DFT results

compound, space group, functional, energy of formation [eV per atom]
ordered ScSb0.2As0.8, "Immm, no. 71", GGA-PBEsol, -1.3